Q: What does revPBE give for chalcopyrite MgSiN2 in I-42d (-0.5% uniaxial strain along [001])?
A: The volume is 11.0 Å³/atom.